According to r2SCAN+rVV10, Sn-substituted Pca2₁ Hf0.5Zr0.5O2, 6.25% of cation sites ((111) layer biaxially strained by 0%, one Hf15Zr15Sn2O64 quasirandom cell, no configurational averaging) has a unit-cell volume per cation site of 33.49 Å3, an avg. polar displacement of anions vs. ideal fluorite lattice sites of 0.281 Å and a mean biaxial stress (tension positive) of -0.2 GPa.
At the r2SCAN+rVV10 level, La–Ge co-doped polar o-phase Hf0.5Zr0.5O2 (Pca2_1) with La on 6.25% and Ge on 3.12% of cation sites, compensated by vacancies on 1.56% of O sites (zero external stress, single Zr15Hf14La2GeO63 SQS cell, lowest-lying free (unconstrained) switching path found, 32-f.u. cell) shows a volume per cation site at the transition state of 34.17 Å3 and a theoretical band-gap energy (at the transition state) of 4.35 eV.
According to r2SCAN+rVV10, ZrO2 (polar orthorhombic Pca2₁) doped with Ba on 3.12% of the cation sublattice and charge-balanced by vacancies on 1.56% of O sites (ε = 0% (biaxial), (001) film, Zr31BaO63 SQS supercell, uniform P reversal, oxygen moving across the cation planes via a Pbcm structure) has a volume per cation site at the transition state of 33.52 Å3 and a theoretical band-gap energy (at the transition state) of 3.85 eV.
According to r2SCAN+rVV10, monoclinic (P21/c) Hf0.5Zr0.5O2 (clamped to the polar phase's (101) plane at -3% biaxial strain, in its own lowest orientation, one quasi-random Hf16Zr16O64 cell) (remark: the monoclinic phase is strongly distorted) has a unit-cell volume per cation site of 34.58 Å3 and a mean biaxial stress (tension positive) of -3.7 GPa.
According to r2SCAN+rVV10, Sn-substituted Pca2₁ HfO2, 12.5% of cation sites (zero external stress, single Hf28Sn4O64 SQS cell, lowest-lying free (unconstrained) switching path found, 32-f.u. cell) (remark: the saddle is unconfirmed) has a volume per cation site at the transition state of 35.01 Å3 and a theoretical band-gap energy (at the transition state) of 4.90 eV.
According to r2SCAN+rVV10, w-Al0.67Sc0.33N:La with La at 16.7% of cation sites ((0001) layer biaxially strained by +1%, one Al24Sc16La8N48 quasirandom cell, no configurational averaging) has a unit-cell volume per cation site of 26.29 Å3, a c/a ratio of 1.477, a mean internal coordinate u of 0.4051 and a mean biaxial stress (tension positive) of 1.9 GPa.
According to r2SCAN+rVV10, the tetragonal polymorph of ZrO2 (P42/nmc) with germanium replacing 12.5% of the host cations (fully relaxed, single Zr28Ge4O64 SQS) (remark: the tetragonal cell is distorted, and is tetragonal only on average) has a unit-cell volume per cation site of 33.35 Å3.
According to r2SCAN+rVV10, w-Al0.67Sc0.33N:Ga with Ga at 8.33% of cation sites (fully relaxed, single Al28Sc16Ga4N48 SQS) has a unit-cell volume per cation site of 23.19 Å3, a c/a ratio of 1.537 and a mean internal coordinate u of 0.3938.
At the r2SCAN+rVV10 level, non-polar orthorhombic (Pbcn) Hf0.5Zr0.5O2 with Bi on 12.5% of the cation sites and compensating vacancies on 3.12% of the O sites (stress-free, one quasi-random Hf14Zr14Bi4O62 cell) shows a unit-cell volume per cation site of 37.05 Å3.
According to r2SCAN+rVV10, the polar Pca2₁ phase of HfO2 with 12.5 cat.% Y and 12.5 cat.% Nb (fully relaxed, single Hf24Y4Nb4O64 SQS) has a unit-cell volume per cation site of 33.55 Å3 and an avg. polar displacement of anions vs. ideal fluorite lattice sites of 0.285 Å.
According to r2SCAN+rVV10, Ca-doped GaN in the planar-constrained layered hexagonal phase (6.25% cation substitution, compensating vacancies at 2.08% of N sites) (fully relaxed, single Ga45Ca3N47 SQS) has a unit-cell volume per cation site of 22.60 Å3 and a c/a ratio of 1.379.
At the r2SCAN+rVV10 level, polar orthorhombic (Pca21) Hf0.5Zr0.5O2 with La on 6.25% of the cation sites and Ta on 6.25% of the cation sites ((001) film at -2% biaxial strain, one quasi-random Hf14Zr14La2Ta2O64 cell) shows a unit-cell volume per cation site of 33.24 Å3, an avg. polar displacement of anions vs. ideal fluorite lattice sites of 0.292 Å and a mean biaxial stress (tension positive) of -9.4 GPa.
According to r2SCAN+rVV10, w-AlN:La with La at 8.33% of cation sites ((0001) film, -3% biaxial strain, Al44La4N48 SQS cell, homogeneous polarization switching via the h-BN-like structure) has a volume per cation site at the transition state of 22.45 Å3, a (c/a)_TS of 1.767 and a theoretical band-gap energy (at the transition state) of 2.59 eV.
At the r2SCAN+rVV10 level, Ge-doped polar orthorhombic (Pca2_1) ZrO2 with Ge on 6.25% of cation sites, the dopants filling adjacent cation planes normal to the polar phase's c axis in turn (Zr30Ge2O64 cell at zero stress, coherent polarization reversal via the tetragonal structure) shows a volume per cation site at the transition state of 33.92 Å3 and a theoretical band-gap energy (at the transition state) of 4.50 eV.
At the r2SCAN+rVV10 level, non-polar orthorhombic (Pbcn) HfO2 with Al on 12.5% of the cation sites and F on 6.25% of the anion sites (stress-free, one quasi-random Hf28Al4O60F4 cell) shows a unit-cell volume per cation site of 35.13 Å3.
At the r2SCAN+rVV10 level, Nb,N-codoped polar orthorhombic ZrO2 (Pca2₁) with Nb on 3.12% of cation sites and N on 1.56% of anion sites (fully relaxed, single Zr31NbO63N SQS) shows a unit-cell volume per cation site of 33.85 Å3 and an avg. polar displacement of anions vs. ideal fluorite lattice sites of 0.286 Å.
At the r2SCAN+rVV10 level, the antipolar Pbca phase of HfO2 with 6.25% of the cations replaced by Al, another 3.12% by Ce and 1.56% of the O atoms removed for charge compensation (fully relaxed, single Hf29Al2CeO63 SQS) shows a unit-cell volume per cation site of 32.67 Å3.
According to r2SCAN+rVV10, Si-substituted Pbca ZrO2 (antipolar orthorhombic), Si/(all cations) = 6.25% (Zr30Si2O64 SQS supercell, one configuration, matched to the polar phase's (001) plane at -3% biaxial strain, own lowest-energy orientation) has a unit-cell volume per cation site of 33.05 Å3 and a mean biaxial stress (tension positive) of -1.8 GPa.
According to r2SCAN+rVV10, Sr-substituted m-phase ZrO2 (P21/c) with a Sr cation fraction of 3.12% and a compensating O-vacancy fraction of 1.56% (Zr31SrO63 SQS supercell, one configuration, matched to the polar phase's (001) plane at +2% biaxial strain, own lowest-energy orientation) has a unit-cell volume per cation site of 35.48 Å3 and a mean biaxial stress (tension positive) of -0.2 GPa.
At the r2SCAN+rVV10 level, polar orthorhombic (Pca21) HfO2 with Ca on 3.12% of the cation sites and compensating vacancies on 1.56% of the O sites ((111) film at -2% biaxial strain, one quasi-random Hf31CaO63 cell, uniform polarization reversal with oxygen crossing the cation planes, through Pbcm) shows a volume per cation site at the transition state of 32.07 Å3 and a theoretical band-gap energy (at the transition state) of 3.76 eV.
According to r2SCAN+rVV10, wurtzite Al0.75Sc0.25N with 8.33% Ca and 8.33% Ti on the cation sublattice (fully relaxed, single Al28Sc12Ti4Ca4N48 SQS) has a unit-cell volume per cation site of 23.69 Å3, a c/a ratio of 1.517 and a mean internal coordinate u of 0.3979.
According to r2SCAN+rVV10, Al-doped tetragonal (P42/nmc) ZrO2 with Al on 6.25% of cation sites and compensating vacancies on 1.56% of O sites (Zr30Al2O63 SQS supercell, one configuration, matched to the polar phase's (001) plane at -2% biaxial strain, own lowest-energy orientation) has a unit-cell volume per cation site of 32.52 Å3 and a mean biaxial stress (tension positive) of -7.5 GPa.
According to r2SCAN+rVV10, antipolar orthorhombic (Pbca) HfO2 with Lu on 6.25% of the cation sites and compensating vacancies on 1.56% of the O sites (stress-free, one quasi-random Hf30Lu2O63 cell) has a unit-cell volume per cation site of 33.16 Å3.
At the r2SCAN+rVV10 level, w-Al0.75Sc0.25N:La with La at 8.33% of cation sites ((0001) film, -2% biaxial strain, one Al32Sc12La4N48 SQS, lowest-barrier unconstrained switching path found, 48 f.u.) shows a volume per cation site at the transition state of 23.72 Å3, a (c/a)_TS of 1.632 and a theoretical band-gap energy (at the transition state) of 2.91 eV.
At the r2SCAN+rVV10 level, polar orthorhombic (Pca21) ZrO2 with Mg on 3.12% of the cation sites and compensating vacancies on 1.56% of the O sites ((111) film at -1% biaxial strain, one quasi-random Zr31MgO63 cell, uniform polarization reversal with the polar and spacer layers swapping roles) shows a volume per cation site at the transition state of 33.75 Å3 and a theoretical band-gap energy (at the transition state) of 4.22 eV.
According to r2SCAN+rVV10, wurtzite Al0.83Sc0.17N with Gd on 8.33% of the cation sites (stress-free, one quasi-random Al36Sc8Gd4N48 cell) has a unit-cell volume per cation site of 23.05 Å3, a c/a ratio of 1.555 and a mean internal coordinate u of 0.3903.
At the r2SCAN+rVV10 level, Ti-substituted Pca2₁ Hf0.5Zr0.5O2, 6.25% of cation sites ((111) layer biaxially strained by +3%, one Hf15Zr15Ti2O64 quasirandom cell, no configurational averaging) shows a unit-cell volume per cation site of 34.42 Å3, an avg. polar displacement of anions vs. ideal fluorite lattice sites of 0.210 Å and a mean biaxial stress (tension positive) of 6.7 GPa.
According to r2SCAN+rVV10, rock salt GaN with Si on 6.25% of the cation sites and compensating vacancies on 2.08% of the cation sites (stress-free, one quasi-random Ga44Si3N48 cell) has a unit-cell volume per cation site of 18.41 Å3.
At the r2SCAN+rVV10 level, polar orthorhombic (Pca21) HfO2 ((001)-oriented film, +1% biaxial strain) shows a unit-cell volume per cation site of 33.57 Å3, an avg. polar displacement of anions vs. ideal fluorite lattice sites of 0.278 Å and a mean biaxial stress (tension positive) of 4.8 GPa.
According to r2SCAN+rVV10, hexagonal wurtzite ZnO ((0001)-oriented film, -3% biaxial strain) has a unit-cell volume per cation site of 22.70 Å3, a c/a ratio of 1.712, a mean internal coordinate u of 0.3638 and a mean biaxial stress (tension positive) of -6.9 GPa.
According to r2SCAN+rVV10, polar orthorhombic (Pca21) Hf0.5Zr0.5O2 with Ce on 6.25% of the cation sites (clamped to the polar phase's (001) plane at 0% biaxial strain, in its own lowest orientation, one quasi-random Hf15Zr15Ce2O64 cell) has a unit-cell volume per cation site of 33.99 Å3 and a mean biaxial stress (tension positive) of 0.0 GPa.
According to r2SCAN+rVV10, the polar Pca2₁ phase of HfO2 with 3.12 cat.% Sc and 3.12 cat.% Ta (zero external stress, single Hf30ScTaO64 SQS cell, lowest-lying free (unconstrained) switching path found, 32-f.u. cell) has a volume per cation site at the transition state of 32.76 Å3 and a theoretical band-gap energy (at the transition state) of 4.31 eV.